PET-MAD-S 1.6 (machine-learned potential) gives TaMoN (space group P4/nmm) (-1.6% uniaxial strain along [100]) an energy difference ΔE with respect to the unstrained lattice of 3.540 meV/atom and a σ_uniaxial (tensile > 0) of -5.689 GPa. r2SCAN predicts that HfNbCr2Mo4 (space group P4/mmm) (+2% axial strain along [001] at fixed cross-section) has an energy difference ΔE with respect to the unstrained lattice of 6.494 meV/atom and a σ_uniaxial (tensile > 0) of 6.997 GPa. LDA predicts that a freestanding sheet of lead monoxide (in-plane uniaxial ε = +3%, ⊥ shortest lattice translation) has an energy difference ΔE with respect to the unstrained lattice of -0.245 meV/atom and a uniaxial stress (tension positive) of -0.042 N/m. PET-OMat-S+D3(BJ) (machine-learned potential) predicts that GaAlAsSb (space group Pmm2) (-2.25% axial strain along [100] at fixed cross-section) has an energy difference ΔE with respect to the unstrained lattice of 4.819 meV/atom and a σ_uniaxial (tensile > 0) of -2.688 GPa. LDA predicts that demicheleite-(I) (bismuth sulfide iodide) (space group Pnma) (-4.5% axial strain along [100] at fixed cross-section) has an energy difference ΔE with respect to the unstrained lattice of 11.53 meV/atom and a σ_uniaxial (tensile > 0) of -3.111 GPa. rigid-ion Morse (force field) predicts that tetragonal rutile stannic oxide (-2% equibiaxial strain in (001)) has an energy difference ΔE with respect to the unstrained lattice of 12.62 meV/atom and an avg. in-plane stress (+ = tension) of -8.687 GPa. PBE predicts that a freestanding sheet of WSSe (in-plane ε_xx = ε_yy = -1%) has an energy difference ΔE with respect to the unstrained lattice of 3.353 meV/atom and an average in-plane stress (tensile positive) of -1.659 N/m. PET-OMat-S (machine-learned potential) gives ordered Hf0.75Zr0.25N (space group C2/m) (under uniaxial strain of +1.5% in the [010] direction) an energy difference ΔE with respect to the unstrained lattice of 2.556 meV/atom and a σ_uniaxial (tensile > 0) of 4.574 GPa.